According to HSE06 hybrid DFT, ErPdSn (space group P-62m) has a calculated band-gap energy of 0.00 eV. According to DFT (PBEsol), wurtz-stannite Cu₂MgSiSe₄ (uniaxial strain ∥ [010]: -1.2%) has a lowest optical phonon frequency at Γ (imaginary shown as negative) of 40.72 1/cm.